isolated Cu⁰–Lu⁰ atom pair, minimum-energy electronic state among those found | scalar-relativistic r2SCAN | energy of the next electron configuration found above the lowest at 0.35 Å separation: 0.46 eV | energy of the next electron configuration found above the lowest at 0.4 Å separation: 0.80 eV | energy of the next electron configuration found above the lowest at 0.45 Å separation: 0.85 eV | energy of the next electron configuration found above the lowest at 0.6 Å separation: 0.14 eV | energy of the next electron configuration found above the lowest at 0.8 Å separation: 0.43 eV | energy of the next electron configuration found above the lowest at 0.9 Å separation: 0.90 eV
isolated Ti⁰–Y⁰ atom pair, minimum-energy electronic state among those found | scalar-relativistic r2SCAN | energy of the next electron configuration found above the lowest at 0.25 Å separation: 0.08 eV | energy of the next electron configuration found above the lowest at 0.3 Å separation: 0.01 eV | energy of the next electron configuration found above the lowest at 0.35 Å separation: 0.18 eV | energy of the next electron configuration found above the lowest at 0.4 Å separation: 0.84 eV | energy of the next electron configuration found above the lowest at 0.45 Å separation: 0.92 eV | energy of the next electron configuration found above the lowest at 0.5 Å separation: 0.14 eV
an isolated pair of neutral Mn and Co atoms, lowest electronic state found | scalar-relativistic r2SCAN | energy of the next electron configuration found above the lowest at 1.3 Å separation: 0.09 eV | energy of the next electron configuration found above the lowest at 1.4 Å separation: 0.38 eV | energy of the next electron configuration found above the lowest at 1.5 Å separation: 0.45 eV | energy of the next electron configuration found above the lowest at 1.6 Å separation: 0.39 eV | energy of the next electron configuration found above the lowest at 1.8 Å separation: 0.59 eV | energy of the next electron configuration found above the lowest at 2 Å separation: 0.17 eV
isolated K⁰–Fe⁰ atom pair, minimum-energy electronic state among those found | scalar-relativistic r2SCAN | energy of the next electron configuration found above the lowest at 0.3 Å separation: 0.88 eV | energy of the next electron configuration found above the lowest at 0.4 Å separation: 0.88 eV | energy of the next electron configuration found above the lowest at 0.45 Å separation: 0.62 eV | energy of the next electron configuration found above the lowest at 0.5 Å separation: 0.41 eV | energy of the next electron configuration found above the lowest at 1 Å separation: 0.33 eV | energy of the next electron configuration found above the lowest at 1.1 Å separation: 0.38 eV
isolated Kr⁰–Pb⁰ atom pair, minimum-energy electronic state among those found | scalar-relativistic r2SCAN | energy of the next electron configuration found above the lowest at 0.35 Å separation: 0.73 eV | energy of the next electron configuration found above the lowest at 0.4 Å separation: 0.50 eV | energy of the next electron configuration found above the lowest at 0.45 Å separation: 0.31 eV | energy of the next electron configuration found above the lowest at 0.5 Å separation: 0.17 eV | energy of the next electron configuration found above the lowest at 0.6 Å separation: 0.54 eV | energy of the next electron configuration found above the lowest at 0.7 Å separation: 0.86 eV
isolated As⁰–Os⁰ atom pair, minimum-energy electronic state among those found | scalar-relativistic r2SCAN | energy of the next electron configuration found above the lowest at 1.4 Å separation: 0.23 eV | energy of the next electron configuration found above the lowest at 1.5 Å separation: 0.68 eV | energy of the next electron configuration found above the lowest at 1.8 Å separation: 0.93 eV | energy of the next electron configuration found above the lowest at 2 Å separation: 0.49 eV
isolated Ta⁰–Pt⁰ atom pair, minimum-energy electronic state among those found | scalar-relativistic r2SCAN | energy of the next electron configuration found above the lowest at 1 Å separation: 0.18 eV | energy of the next electron configuration found above the lowest at 1.1 Å separation: 0.01 eV | energy of the next electron configuration found above the lowest at 1.2 Å separation: 0.03 eV | energy of the next electron configuration found above the lowest at 1.3 Å separation: 0.02 eV | energy of the next electron configuration found above the lowest at 1.4 Å separation: 0.02 eV | energy of the next electron configuration found above the lowest at 1.5 Å separation: 0.02 eV
an isolated pair of neutral Kr and Lu atoms, lowest electronic state found | scalar-relativistic r2SCAN | energy of the next electron configuration found above the lowest at 3.25 Å separation: 0.07 eV | energy of the next electron configuration found above the lowest at 3.5 Å separation: 0.06 eV | energy of the next electron configuration found above the lowest at 3.75 Å separation: 0.04 eV
isolated Os⁰–Au⁰ atom pair, minimum-energy electronic state among those found | scalar-relativistic r2SCAN | energy of the next electron configuration found above the lowest at 1.1 Å separation: 0.89 eV | energy of the next electron configuration found above the lowest at 1.2 Å separation: 0.28 eV | energy of the next electron configuration found above the lowest at 1.3 Å separation: 0.16 eV | energy of the next electron configuration found above the lowest at 1.4 Å separation: 0.16 eV | energy of the next electron configuration found above the lowest at 1.5 Å separation: 0.08 eV | energy of the next electron configuration found above the lowest at 1.6 Å separation: 0.28 eV
isolated Sc⁰–Pt⁰ atom pair, minimum-energy electronic state among those found | scalar-relativistic r2SCAN | energy of the next electron configuration found above the lowest at 1.2 Å separation: 0.52 eV | energy of the next electron configuration found above the lowest at 1.3 Å separation: 0.19 eV | energy of the next electron configuration found above the lowest at 1.4 Å separation: 0.13 eV | energy of the next electron configuration found above the lowest at 1.5 Å separation: 0.43 eV | energy of the next electron configuration found above the lowest at 1.6 Å separation: 0.71 eV | energy of the next electron configuration found above the lowest at 2 Å separation: 0.92 eV
an isolated pair of neutral Ti and Ni atoms, lowest electronic state found | scalar-relativistic r2SCAN | energy of the next electron configuration found above the lowest at 0.9 Å separation: 0.01 eV | energy of the next electron configuration found above the lowest at 1 Å separation: 0.02 eV | energy of the next electron configuration found above the lowest at 1.1 Å separation: 0.01 eV | energy of the next electron configuration found above the lowest at 1.2 Å separation: 0.01 eV | energy of the next electron configuration found above the lowest at 1.3 Å separation: 0.06 eV | energy of the next electron configuration found above the lowest at 1.4 Å separation: 0.15 eV
isolated Zn⁰–Nb⁰ atom pair, minimum-energy electronic state among those found | scalar-relativistic r2SCAN | energy of the next electron configuration found above the lowest at 0.35 Å separation: 0.38 eV | energy of the next electron configuration found above the lowest at 0.4 Å separation: 0.29 eV | energy of the next electron configuration found above the lowest at 0.45 Å separation: 0.40 eV | energy of the next electron configuration found above the lowest at 0.5 Å separation: 0.60 eV | energy of the next electron configuration found above the lowest at 0.6 Å separation: 0.63 eV | energy of the next electron configuration found above the lowest at 0.7 Å separation: 0.26 eV
isolated Rb⁰–La⁰ atom pair, minimum-energy electronic state among those found | scalar-relativistic r2SCAN | energy of the next electron configuration found above the lowest at 3 Å separation: 0.12 eV | energy of the next electron configuration found above the lowest at 3.25 Å separation: 0.19 eV
isolated B⁰–Rh⁰ atom pair, minimum-energy electronic state among those found | scalar-relativistic r2SCAN | energy of the next electron configuration found above the lowest at 0.125 Å separation: 0.39 eV | energy of the next electron configuration found above the lowest at 0.15 Å separation: 0.33 eV | energy of the next electron configuration found above the lowest at 0.2 Å separation: 0.05 eV | energy of the next electron configuration found above the lowest at 0.7 Å separation: 0.34 eV | energy of the next electron configuration found above the lowest at 0.8 Å separation: 0.11 eV
isolated Ga⁰–Rb⁰ atom pair, minimum-energy electronic state among those found | scalar-relativistic r2SCAN | energy of the next electron configuration found above the lowest at 2.6 Å separation: 0.32 eV | energy of the next electron configuration found above the lowest at 2.8 Å separation: 0.04 eV
an isolated pair of neutral He and Y atoms, lowest electronic state found | scalar-relativistic r2SCAN | energy of the next electron configuration found above the lowest at 0.7 Å separation: 0.37 eV | energy of the next electron configuration found above the lowest at 0.8 Å separation: 0.16 eV | energy of the next electron configuration found above the lowest at 0.9 Å separation: 0.03 eV | energy of the next electron configuration found above the lowest at 1 Å separation: 0.04 eV | energy of the next electron configuration found above the lowest at 1.1 Å separation: 0.10 eV | energy of the next electron configuration found above the lowest at 1.2 Å separation: 0.15 eV
isolated Zn⁰–Pd⁰ atom pair, minimum-energy electronic state among those found | scalar-relativistic r2SCAN | energy of the next electron configuration found above the lowest at 0.3 Å separation: 0.96 eV | energy of the next electron configuration found above the lowest at 0.35 Å separation: 0.86 eV | energy of the next electron configuration found above the lowest at 0.4 Å separation: 0.07 eV | energy of the next electron configuration found above the lowest at 0.5 Å separation: 0.30 eV | energy of the next electron configuration found above the lowest at 0.8 Å separation: 0.95 eV | energy of the next electron configuration found above the lowest at 0.9 Å separation: 0.37 eV
isolated Ne⁰–Os⁰ atom pair, minimum-energy electronic state among those found | scalar-relativistic r2SCAN | energy of the next electron configuration found above the lowest at 0.3 Å separation: 0.46 eV | energy of the next electron configuration found above the lowest at 0.35 Å separation: 0.51 eV | energy of the next electron configuration found above the lowest at 0.4 Å separation: 0.27 eV | energy of the next electron configuration found above the lowest at 0.45 Å separation: 0.15 eV | energy of the next electron configuration found above the lowest at 0.5 Å separation: 0.24 eV | energy of the next electron configuration found above the lowest at 0.8 Å separation: 0.91 eV
isolated Li⁰–Au⁰ atom pair, minimum-energy electronic state among those found | scalar-relativistic r2SCAN | energy of the next electron configuration found above the lowest at 0.125 Å separation: 0.49 eV | energy of the next electron configuration found above the lowest at 0.15 Å separation: 0.51 eV | energy of the next electron configuration found above the lowest at 0.2 Å separation: 0.41 eV | energy of the next electron configuration found above the lowest at 0.25 Å separation: 0.34 eV | energy of the next electron configuration found above the lowest at 0.3 Å separation: 0.13 eV | energy of the next electron configuration found above the lowest at 0.35 Å separation: 0.16 eV
isolated Na⁰–Os⁰ atom pair, minimum-energy electronic state among those found | scalar-relativistic r2SCAN | energy of the next electron configuration found above the lowest at 1.6 Å separation: 0.10 eV | energy of the next electron configuration found above the lowest at 1.8 Å separation: 0.39 eV | energy of the next electron configuration found above the lowest at 2 Å separation: 0.35 eV | energy of the next electron configuration found above the lowest at 2.2 Å separation: 0.24 eV | energy of the next electron configuration found above the lowest at 2.4 Å separation: 0.15 eV
isolated Be⁰–Al⁰ atom pair, minimum-energy electronic state among those found | scalar-relativistic r2SCAN | energy of the next electron configuration found above the lowest at 0.6 Å separation: 0.77 eV | energy of the next electron configuration found above the lowest at 0.7 Å separation: 0.29 eV | energy of the next electron configuration found above the lowest at 0.8 Å separation: 0.06 eV | energy of the next electron configuration found above the lowest at 0.9 Å separation: 0.04 eV | energy of the next electron configuration found above the lowest at 1 Å separation: 0.17 eV | energy of the next electron configuration found above the lowest at 1.1 Å separation: 0.40 eV
isolated Na⁰–Rb⁰ atom pair, minimum-energy electronic state among those found | scalar-relativistic r2SCAN | energy of the next electron configuration found above the lowest at 0.5 Å separation: 0.77 eV | energy of the next electron configuration found above the lowest at 0.6 Å separation: 0.67 eV | energy of the next electron configuration found above the lowest at 0.7 Å separation: 0.58 eV | energy of the next electron configuration found above the lowest at 0.8 Å separation: 0.01 eV | energy of the next electron configuration found above the lowest at 0.9 Å separation: 0.42 eV | energy of the next electron configuration found above the lowest at 1 Å separation: 0.67 eV
isolated Fe⁰–Te⁰ atom pair, minimum-energy electronic state among those found | scalar-relativistic r2SCAN | energy of the next electron configuration found above the lowest at 1.6 Å separation: 0.18 eV | energy of the next electron configuration found above the lowest at 1.8 Å separation: 0.21 eV | energy of the next electron configuration found above the lowest at 2 Å separation: 0.13 eV | energy of the next electron configuration found above the lowest at 2.2 Å separation: 0.07 eV
isolated Al⁰–Ag⁰ atom pair, minimum-energy electronic state among those found | scalar-relativistic r2SCAN | energy of the next electron configuration found above the lowest at 1.6 Å separation: 0.30 eV | energy of the next electron configuration found above the lowest at 1.8 Å separation: 0.54 eV | energy of the next electron configuration found above the lowest at 2 Å separation: 0.72 eV | energy of the next electron configuration found above the lowest at 2.2 Å separation: 0.86 eV
isolated Tc⁰–Ag⁰ atom pair, minimum-energy electronic state among those found | scalar-relativistic r2SCAN | energy of the next electron configuration found above the lowest at 0.9 Å separation: 0.78 eV | energy of the next electron configuration found above the lowest at 1 Å separation: 0.55 eV | energy of the next electron configuration found above the lowest at 1.1 Å separation: 0.28 eV | energy of the next electron configuration found above the lowest at 1.2 Å separation: 0.11 eV | energy of the next electron configuration found above the lowest at 1.3 Å separation: 0.14 eV | energy of the next electron configuration found above the lowest at 1.4 Å separation: 0.32 eV
isolated Mo⁰–Sb⁰ atom pair, minimum-energy electronic state among those found | scalar-relativistic r2SCAN | energy of the next electron configuration found above the lowest at 0.35 Å separation: 0.98 eV | energy of the next electron configuration found above the lowest at 0.4 Å separation: 0.68 eV | energy of the next electron configuration found above the lowest at 0.45 Å separation: 0.32 eV | energy of the next electron configuration found above the lowest at 0.6 Å separation: 0.86 eV | energy of the next electron configuration found above the lowest at 1.1 Å separation: 0.92 eV | energy of the next electron configuration found above the lowest at 1.2 Å separation: 0.91 eV
isolated Be⁰–Sb⁰ atom pair, minimum-energy electronic state among those found | scalar-relativistic r2SCAN | energy of the next electron configuration found above the lowest at 0.6 Å separation: 0.39 eV | energy of the next electron configuration found above the lowest at 0.7 Å separation: 0.14 eV | energy of the next electron configuration found above the lowest at 0.8 Å separation: 0.74 eV | energy of the next electron configuration found above the lowest at 1.2 Å separation: 0.93 eV | energy of the next electron configuration found above the lowest at 1.3 Å separation: 0.55 eV | energy of the next electron configuration found above the lowest at 1.4 Å separation: 0.13 eV
isolated Sc⁰–Ta⁰ atom pair, minimum-energy electronic state among those found | scalar-relativistic r2SCAN | energy of the next electron configuration found above the lowest at 1.6 Å separation: 0.51 eV | energy of the next electron configuration found above the lowest at 1.8 Å separation: 0.25 eV | energy of the next electron configuration found above the lowest at 2 Å separation: 0.48 eV | energy of the next electron configuration found above the lowest at 2.2 Å separation: 0.25 eV
an isolated pair of neutral Se and Mo atoms, lowest electronic state found | scalar-relativistic r2SCAN | energy of the next electron configuration found above the lowest at 1.5 Å separation: 0.32 eV | energy of the next electron configuration found above the lowest at 1.6 Å separation: 0.17 eV | energy of the next electron configuration found above the lowest at 1.8 Å separation: 0.32 eV | energy of the next electron configuration found above the lowest at 2 Å separation: 0.75 eV
isolated P⁰–Cd⁰ atom pair, minimum-energy electronic state among those found | scalar-relativistic r2SCAN | energy of the next electron configuration found above the lowest at 2 Å separation: 0.41 eV | energy of the next electron configuration found above the lowest at 2.2 Å separation: 0.04 eV | energy of the next electron configuration found above the lowest at 2.4 Å separation: 0.41 eV | energy of the next electron configuration found above the lowest at 2.6 Å separation: 0.72 eV
isolated Ne⁰–Ir⁰ atom pair, minimum-energy electronic state among those found | scalar-relativistic r2SCAN | energy of the next electron configuration found above the lowest at 1.8 Å separation: 0.13 eV | energy of the next electron configuration found above the lowest at 2 Å separation: 0.08 eV | energy of the next electron configuration found above the lowest at 2.2 Å separation: 0.07 eV | energy of the next electron configuration found above the lowest at 2.4 Å separation: 0.05 eV | energy of the next electron configuration found above the lowest at 2.6 Å separation: 0.03 eV | energy of the next electron configuration found above the lowest at 2.8 Å separation: 0.02 eV
isolated neutral Co–Co atom pair, minimum-energy electronic state among those found | scalar-relativistic r2SCAN | energy of the next electron configuration found above the lowest at 0.7 Å separation: 0.47 eV | energy of the next electron configuration found above the lowest at 0.8 Å separation: 0.36 eV | energy of the next electron configuration found above the lowest at 0.9 Å separation: 0.12 eV | energy of the next electron configuration found above the lowest at 1 Å separation: 0.19 eV | energy of the next electron configuration found above the lowest at 1.1 Å separation: 0.40 eV | energy of the next electron configuration found above the lowest at 1.2 Å separation: 0.10 eV